First-principles data

Tl2Cu2HfSe4 in C2/m was studied in DFT-r2SCAN (remark: doubtful), where its hole effective mass mh* harmonically averaged over directions equals 0.726 m_0.